{"compound": "cubic diamond (C)", "system": "substitutional iridium, charge state +1, free-carrier scattering neglected", "method": "r2SCAN + T-matrix and Boltzmann transport", "remark": "this method missed its lab check on dopants that give free carriers", "lattice thermal conductivity (LTC) with 1 × 10^17 defects/cm^3 at T = 300 K [W/m-K]": 2310, "lattice thermal conductivity κL (300 K, 1e18 defects/cm³) [W/m-K]": 2140, "lattice heat conductivity for 1 × 10¹⁹ defects per cubic centimeter at 300 K [W/m-K]": 1470, "lattice thermal conductivity κL (300 K, 1e20 defects/cm³) [W/m-K]": 472}
{"compound": "AlN", "system": "substitutional silicon on the nitrogen site, charge state -1, free-carrier scattering neglected, defect concentration 1 × 10²⁰ cm⁻³, directionally averaged", "method": "HSE06 (partly with r2SCAN force constants) + T-matrix and Boltzmann transport", "remark": "the same calculation in r2SCAN missed its lab check on dopants that give free carriers; the defect's scattering is probably a little low; the change in the bonds probably reaches beyond the atoms calculated", "κ_lat at 300 K with boundary scattering (L = 20 nm) [W/m-K]": 26.6, "κ_lat at 300 K with boundary scattering (L = 100 nm) [W/m-K]": 52.4, "κ_lat at 300 K with boundary scattering (L = 1000 nm) [W/m-K]": 86.0}
{"compound": "monoclinic ZrO2", "space_group": "P2_1/c", "system": "substitutional nitrogen on the oxygen site, O site with CN = 3, q = -1, excl. free-carrier scattering, direction-averaged", "method": "HSE06 (partly with r2SCAN force constants) + T-matrix and Boltzmann transport", "remark": "the same calculation in r2SCAN missed its lab check on dopants that give free carriers; the defect's scattering is probably a little low; the host's anharmonic force constants fit less well than usual", "lattice thermal conductivity (LTC) with 1 × 10^17 defects/cm^3 at T = 300 K [W/m-K]": 11.1, "lattice thermal conductivity κL (300 K, 1e18 defects/cm³) [W/m-K]": 11.1, "lattice heat conductivity for 1 × 10¹⁹ defects per cubic centimeter at 300 K [W/m-K]": 11.1, "lattice thermal conductivity κL (300 K, 1e20 defects/cm³) [W/m-K]": 10.8, "lattice thermal conductivity at 300 K for a defect concentration of 1 × 10²¹ cm⁻³ [W/m-K]": 9.33}
{"compound": "Ge", "system": "hydrogen interstitial, +1 charge state, 1 × 10²⁰ defects per cm³, excluding phonon scattering by free carriers", "method": "PBEsol (partly with r2SCAN force constants) + T-matrix and Boltzmann transport", "remark": "the same calculation in r2SCAN missed its lab check on dopants that give free carriers; the host's gap nearly or wholly closes in this functional; rough, as an atom is too loosely held to be harmonic", "phonon thermal conductivity at 300 K including only the defect's force-constant perturbation and not its mass [W/m-K]": 42.5}
{"compound": "zinc-blende BAs", "system": "substitutional ruthenium on the boron site, +1 charge state, 1 × 10²⁰ defects per cm³, excluding phonon scattering by free carriers", "method": "r2SCAN + T-matrix and Boltzmann transport", "remark": "this method missed its lab check on dopants that give free carriers", "κ_lat at 300 K with boundary scattering (L = 20 nm) [W/m-K]": 18.6, "κ_lat at 300 K with boundary scattering (L = 100 nm) [W/m-K]": 48.7, "κ_lat at 300 K with boundary scattering (L = 1000 nm) [W/m-K]": 92.0}
{"compound": "Si", "system": "substitutional calcium, +1 charge state, 1 unpaired spin, Ca displaced from the lattice site on relaxation, without phonon-carrier scattering", "method": "r2SCAN + T-matrix and Boltzmann transport", "remark": "this method missed its lab check on dopants that give free carriers; leaves out scattering by the defect's spin or reorientation; rough, as its spin state depends on the k-points; rough, as an atom is too loosely held to be harmonic; its structure depends on the supercell's size", "lattice thermal conductivity (LTC) with 1 × 10^17 defects/cm^3 at T = 300 K [W/m-K]": 163, "lattice thermal conductivity κL (300 K, 1e18 defects/cm³) [W/m-K]": 153, "lattice heat conductivity for 1 × 10¹⁹ defects per cubic centimeter at 300 K [W/m-K]": 112, "lattice thermal conductivity κL (300 K, 1e20 defects/cm³) [W/m-K]": 44.4}
{"compound": "GaAs", "system": "substitutional antimony on the gallium site, net charge +1, 1 unpaired e⁻, 1E20 defects/cc, free-carrier scattering omitted", "method": "PBEsol (partly with r2SCAN force constants) + T-matrix and Boltzmann transport", "remark": "the same calculation in r2SCAN missed its lab check on dopants that give free carriers; the defect's scattering is probably a little low; leaves out scattering by the defect's spin or reorientation; from a small supercell, whose images affect the defect strongly", "κL (300 K, defect IFC perturbation only) [W/m-K]": 19.7}
{"compound": "wurtzite GaN", "space_group": "P63mc", "system": "Sb on Ga's site, charge +2, no free-carrier scattering, 1e20 defects/cm³, averaged over directions", "method": "PBEsol (partly with r2SCAN force constants) + T-matrix and Boltzmann transport", "remark": "the same calculation in r2SCAN missed its lab check on dopants that give free carriers; the defect's scattering is probably a little low", "κL (300 K, defect IFC perturbation only) [W/m-K]": 171}
{"compound": "wurtzite ZnO", "space_group": "P63mc", "system": "C on O's site, neutral, 2 unpaired electrons, 1e20 defects/cm³, averaged over directions", "method": "PBEsol (partly with r2SCAN force constants) + T-matrix and Boltzmann transport", "remark": "the same calculation in r2SCAN missed its lab check; leaves out scattering by the defect's spin or reorientation; the change in the bonds probably reaches beyond the atoms calculated; from a small supercell, whose images affect the defect strongly", "lattice thermal conductivity at 300 K with defect scattering from the mass difference only [W/m-K]": 46.3, "κL (300 K, defect IFC perturbation only) [W/m-K]": 36.9}
{"compound": "beta-Si3N4", "system": "boron interstitial, charge state +1, free-carrier scattering neglected, defect concentration 1 × 10²⁰ cm⁻³, directionally averaged", "method": "PBEsol (partly with r2SCAN force constants) + T-matrix and Boltzmann transport", "remark": "the same calculation in r2SCAN missed its lab check on dopants that give free carriers; the defect's scattering is probably a little low; this method makes the pure crystal's conductivity far too high", "phonon thermal conductivity at 300 K including only the defect's force-constant perturbation and not its mass [W/m-K]": 87.2}
{"compound": "MgO", "system": "substitutional titanium on the magnesium site, +2 charge state, 1 × 10²⁰ defects per cm³, excluding phonon scattering by free carriers", "method": "HSE06 (partly with r2SCAN force constants) + T-matrix and Boltzmann transport", "remark": "the same calculation in r2SCAN missed its lab check on dopants that give free carriers", "lattice thermal conductivity at 300 K with defect scattering from the mass difference only [W/m-K]": 49.3}
{"compound": "ZnInGaO4", "space_group": "R3m", "system": "substitutional antimony on the zinc site, modeled as ordered, 1 x 10^20 defects per cm^3 of charge +3, ignoring phonon scattering by free carriers, mean over all directions", "method": "r2SCAN + T-matrix and Boltzmann transport", "remark": "this method missed its lab check on dopants that give free carriers; the real, disordered material conducts heat much less well", "lattice thermal conductivity at 300 K with defect scattering from the mass difference only [W/m-K]": 22.2}
{"compound": "corundum (Al2O3)", "system": "substitutional lithium on the aluminum site, -2 charge state, excluding phonon scattering by free carriers, isotropic average", "method": "HSE06 (partly with r2SCAN force constants) + T-matrix and Boltzmann transport", "remark": "the same calculation in r2SCAN missed its lab check on dopants that give free carriers; the defect's scattering is probably a little low", "lattice thermal conductivity (LTC) with 1 × 10^17 defects/cm^3 at T = 300 K [W/m-K]": 37.3, "lattice thermal conductivity κL (300 K, 1e18 defects/cm³) [W/m-K]": 37.3, "lattice heat conductivity for 1 × 10¹⁹ defects per cubic centimeter at 300 K [W/m-K]": 36.8, "lattice thermal conductivity κL (300 K, 1e20 defects/cm³) [W/m-K]": 33.4, "lattice thermal conductivity at 300 K for a defect concentration of 1 × 10²¹ cm⁻³ [W/m-K]": 22.7}
{"compound": "3C-SiC", "system": "substitutional selenium on the carbon site, net charge +1, 1 unpaired e⁻, 1E20 defects/cc, free-carrier scattering omitted", "method": "HSE06 (partly with r2SCAN force constants) + T-matrix and Boltzmann transport", "remark": "the same calculation in r2SCAN missed its lab check on dopants that give free carriers; leaves out scattering by the defect's spin or reorientation; may not be converged in the phonon mesh", "lattice thermal conductivity at 300 K with defect scattering from the mass difference only [W/m-K]": 236}
{"compound": "wurtzite BeO", "space_group": "P6_3mc", "system": "substitutional carbon on the beryllium site, charge state +2, free-carrier scattering neglected, defect concentration 1 × 10²⁰ cm⁻³, directionally averaged", "method": "PBEsol (partly with r2SCAN force constants) + T-matrix and Boltzmann transport", "remark": "the same calculation in r2SCAN missed its lab check on dopants that give free carriers", "lattice thermal conductivity at 300 K with defect scattering from the mass difference only [W/m-K]": 362}
{"compound": "zinc-blende GaP", "space_group": "F-43m", "system": "Mg on Ga's site, charge -1, no free-carrier scattering, 1e20 defects/cm³", "method": "PBEsol (partly with r2SCAN force constants) + T-matrix and Boltzmann transport", "remark": "the same calculation in r2SCAN missed its lab check on dopants that give free carriers; the defect's scattering is probably a little low", "κL (300 K, defect IFC perturbation only) [W/m-K]": 51.2}